When In6N2AsPSb2 [Cm, no. 8] is calculated with DFT (PBEsol), the crystallographic density Dx is 5.933 g/cc, the average nearest-neighbor distance is 2.419 angstrom, the unit-cell parameter a is 22.09 angstrom, the unit-cell parameter b is 4.065 angstrom, the cell length c is 7.003 angstrom and the angle β between the conventional lattice vectors a and c is 108.3 deg.
We ran DFT (PBEsol) on neutral Zr on the Cu site in Zr3CuAl3Si2 [P31m, no. 157] (54-atom cell, chemical potentials of the pure elements) and found that its E_form is 3.28 eV.
We ran DFT (r2SCAN) on Ir3Al4(0001) surface [R-3m, no. 166] (film 6.7 angstroms in thickness) and found that its calculated band-gap energy is 0.00 eV.
We ran DFT (PBEsol) on PbSn2ZnS4 [P1, no. 1] and found that its calculated largest energy gap near the Fermi level is 0.701 eV and its calculated energy gap between occupied and unoccupied states is 0.701 eV.
We ran HLE17 on Ga2AlNP2 [I-4m2, no. 119] and found that its calculated largest energy gap near the Fermi level is 1.236 eV and its calculated energy gap between occupied and unoccupied states is 1.236 eV.
We ran AM05 on strontium orthogermanate [I4/mmm, no. 139] and found that its volume per atom is 13.1 Å³/atom.
We ran AM05 on Mg2AgInS4(010) surface [Cm, no. 8] (film 4.1 angstroms in thickness) (remark: doubtful: it includes the strain energy of another functional's geometry) and found that its surface energy σ is 0.40 J m-2.
When CsInBr3(10-10) surface [R-3, no. 148] (film 7.0 angstroms in thickness) is calculated with GAM, the ionisation energy is 4.79 eV.
When Ag3Cu2(110) surface [I4/mmm, no. 139] (film 5.9 angstroms in thickness) is calculated with DFT (LDA) (remark: doubtful), the average DOS within approximately ±0.2 eV of the Fermi level is 0.336 states/eV per atom.
We ran PET-OMat-S (machine-learned potential) on a substitutional I impurity at the Te site (next to 4 Hg) in CdHgSeTe [P-4m2, no. 115] (1/8 substitution) and found that its substitution energy is -0.22 eV.
We ran hybrid DFT (HSE06) on a neutral Be vacancy in RbBeCl3 [Cmc2_1, no. 36] (30-atom cell, chemical potentials of the pure elements) (remark: doubtful: it includes the strain energy of another functional's geometry) and found that its E_form is 5.69 eV.
When ordered In0.2Ga0.8Sb [I-4, no. 82] is calculated with DFT (r2SCAN), the unit-cell parameter a is 9.821 angstrom and the cell length c is 6.220 angstrom.